Simulation summary

formula & space group & case & method & result \\
\hline
CsI2Br & Pnma & (001) surface, 14.5 Å film & HISS+SOC & computed min. direct gap 3.182 eV \\
Ni$_{4}$PdFe$_{3}$ & #51 & neutral V$_{\mathrm{Fe}}$ center (site 2 of 3), 32-atom host supercell & DFT (PBEsol) & DOS within ~0.4 eV of E$_{F}$ 0.879 states/eV per atom; spin polarisation near the Fermi level -51.08 %; net magnetic moment of the simulation cell (spin only) 41.42 Bohr magnetons; largest atomic spin magnetic moment 2.926 Bohr magnetons \\